* Mg3Hf2TaN6 (space group C2/m), (100) slab, 13.3 Å film: r2SCAN+SOC density of states within about 0.2 eV of the Fermi level 0.138 states/eV per atom